DFT results

Sc5Ni2Te (I4/mcm) / r2SCAN / magnetization M 0.00 Bohr magnetons per atom
Y$_{5}$SbTe$_{5}$ (C2/m, monoclinic) / r2SCAN+rVV10 / Y 4d contribution to N(E$_{F}$) in states per eV per Y atom 0.59 / Sb 5s contribution to N(E$_{F}$) in states per eV per Sb atom 0.003 / Sb 5p contribution to N(E$_{F}$) in states per eV per Sb atom 0.072 / Te 5s contribution to N(E$_{F}$) in states per eV per Te atom 0.002 / Te 5p contribution to N(E$_{F}$) in states per eV per Te atom 0.061
Ti8TaNb2 (C2/m) / r2SCAN / modulus of the Ta atomic spin moment with SO coupling 0.22 μB / net spin magnetisation including spin-orbit coupling 2.42 μB per formula unit
Pa$_{2}$OBr$_{8}$ (Immm, orthorhombic) / r2SCAN+rVV10 / mean net atomic charge of Pa from Bader analysis 2.56 e / mean net atomic charge of O from Bader analysis -1.13 e / mean net atomic charge of Br from Bader analysis -0.50 e
YSnBi$_{2}$ (P4/mmm, tetragonal) / r2SCAN+rVV10 / Y 4d contribution to N(E$_{F}$) in states per eV per Y atom 0.61 / Sn 5s contribution to N(E$_{F}$) in states per eV per Sn atom 0.051 / Sn 5p contribution to N(E$_{F}$) in states per eV per Sn atom 0.40 / Bi 6s contribution to N(E$_{F}$) in states per eV per Bi atom 0.041 / Bi 6p contribution to N(E$_{F}$) in states per eV per Bi atom 0.37
AgInGa11 (C2/m) / r2SCAN / R at λ = 450 nm 86 % / R at λ = 550 nm 86 % / R at λ = 633 nm 86 % / R at λ = 650 nm 86 %
VFeIrPt (Pmmm, orthorhombic) / r2SCAN / R at λ = 450 nm 65 % / R at λ = 550 nm 64 % / R at λ = 633 nm 64 % / R at λ = 650 nm 63 %
Mg$_{2}$Pd$_{3}$Ga (Cmmm, orthorhombic) / r2SCAN / mean atoms-in-molecules (AIM) basin volume for Mg 5.5 Å3 / mean atoms-in-molecules (AIM) basin volume for Pd 22.5 Å3 / mean atoms-in-molecules (AIM) basin volume for Ga 13.0 Å3
CsTlCrCl$_{6}$ (P312, trigonal) / r2SCAN+U+rVV10 / electron effective mass 3.00 m_0
LiBiBr$_{4}$ (C2/m, monoclinic) / r2SCAN+rVV10 / V$_{zz}$ at the Li nucleus 0.067 ×10²¹ V/m² / (V$_{xx}$ − V$_{yy}$)/V$_{zz}$ at the Li site 0.35 / magnitude of C$_{Q}$(Li) 0.065 MHz / Li NQR frequency ν$_{NQR}$ (highest line) 0.033 MHz / V$_{zz}$ at the Bi nucleus -27.3 ×10²¹ V/m² / (V$_{xx}$ − V$_{yy}$)/V$_{zz}$ at the Bi site 0.15
Cs$_{2}$Rb$_{3}$Br$_{3}$F$_{2}$ (I4/mmm, tetragonal) / r2SCAN+rVV10 / m$_{e}$* in the ab plane 0.42 m_0 / m$_{e}$* along c 0.63 m_0
LaAu2GaSi (P4/nmm) / r2SCAN / ε″ (interband, 3 eV) 12 / ε″ (interband, 5 eV) 7.2
NbRhGa$_{2}$ (P4/mmm, tetragonal) / r2SCAN / rigidity modulus 73.7 GPa / Young's modulus of elasticity 195 GPa / Poisson ratio 0.32 / D$_{calc}$ 9.32 g/cm^3 / bulk modulus B 182 GPa / universal anisotropy index (5G_V/G$_{R}$ + K$_{V}$/K$_{R}$ − 6) 0.75
BaCaPt$_{2}$Sn$_{4}$ (Amm2, orthorhombic) / r2SCAN / bulk resistivity times mean free path along the axis where the product is largest 24.3 ×10⁻¹⁶ Ω m²
K$_{3}$LaU$_{2}$Se$_{6}$ (C2/m, monoclinic) / r2SCAN+rVV10 / largest spin magnetic moment in an atom-centered sphere 2.66 μB
Nb$_{3}$MnRu$_{4}$ (Pmmm, orthorhombic) / r2SCAN / mean net atomic charge of Nb from Bader analysis 1.21 e / mean net atomic charge of Mn from Bader analysis 0.65 e / mean net atomic charge of Ru from Bader analysis -1.07 e
Ag$_{2}$BeSnS$_{4}$ (I-42m, tetragonal) / r2SCAN / VBM-referenced center of mass of the occupied S 3p partial DOS -3.31 eV
C$_{9}$H$_{20}$N$_{2}$O$_{4}$ (Cmc2$_{1}$, orthorhombic) / r2SCAN+rVV10 / V/N 7.8 Å³/atom
DyPt3B (P4mm, tetragonal) / r2SCAN / lightness in the CIE L*a*b* color space 83 / CIELAB a* 2 / b* value 2 / chroma C* 3
Na6WN4 (P63mc) / r2SCAN + spin-orbit coupling / spin-orbit-induced spin splitting in the valence band 0.00 meV / conduction band spin-splitting energy 0.00 meV
Ta$_{3}$VSe$_{8}$ (R-3m, rhombohedral) / r2SCAN+rVV10 / minimum vanadium–selenium bond distance d$_{min}$ 2.56 Å / minimum tantalum–selenium bond distance d$_{min}$ 2.58 Å
Hf$_{3}$CN$_{2}$ (P-3m1, trigonal) / r2SCAN / width of the hyperbolic region 0.00 eV / average interband contribution to Im(ε) in the 800–2500 nm range 3.4
RhTi$_{4}$S$_{8}$ (C2/m, monoclinic) / r2SCAN / B$_{0}$ 77 GPa
NiPtZn2 (P4/mmm) / r2SCAN / bulk resistivity times mean free path along the axis where the product is largest 12.9 ×10⁻¹⁶ Ω m²